## SnGe2As3 (Cm)
r²SCAN+D3(BJ) results
mass per unit volume: 5.428 g/cm³
⟨dNN⟩: 2.488 Å
a-axis lattice constant: 16.05 Å
lattice parameter b: 3.874 Å
c-axis lattice parameter: 9.784 Å
lattice angle β of the conventional cell: 100.6 °

## TiHfN (P4/nmm)
r²SCAN results
average volume per atom: 13.7 Å^3/atom

## Cu3PdHf2 (P4mm)
HSE results
calculated bandgap energy: 0.00 eV

## Pd (palladium) (Fm-3m), +1.6% strain along [111], no Poisson relaxation
r²SCAN results
in-plane ρλ product: 4.290 10⁻¹⁶ Ω m²
ρλ along the c-axis: 5.008 10⁻¹⁶ Ω m²
ΔE vs. the undeformed cell: 3.060 meV/atom
stress along the uniaxial loading direction (positive for tension): 3.949 GPa

## Al2SeSI2 (P-1)
BEEF-vdW results
remark: doubtful
electron effective mass: 0.57 m0

## InScS2 (R3m)
PET-OMAD-S (machine-learned potential) results
remark: without LO-TO splitting
highest Γ-point phonon frequency: 314 cm⁻¹

## Sn2Cu5Ni (Amm2)
OFR2 results
mean density of states in a window of roughly ±0.2 eV centred on EF: 0.370 states/eV per atom

## Ga2SeTe2 (R-3m)
optPBE-vdW results
mean density of states in a window of roughly ±0.2 eV centred on EF: 0.442 states/eV per atom
Voigt–Reuss–Hill shear modulus: 9.13 GPa
E_VRH: 25.12 GPa
elastic constant C11: 63.86 GPa
elastic constant C12: 34.11 GPa
elastic constant C13: 25.42 GPa